formula  symmetry  case  method  result
Y2NiBi4  P-4m2  -  r²SCAN+rVV10  E_f -0.63 eV per atom
δ-Ni2Si  -  (101) surface, spin-unpolarized  DFT-r2SCAN  surface energy per unit area 2.04 J/m^2
Hf2Nb2Mn6GaAl  P-3m1  (0001) surface  DFT-r2SCAN  surface energy per unit area 2.33 J/m^2
Ru3O5(OH)  Pmn21  -  DFT-r2SCAN  E_f -1.11 eV per atom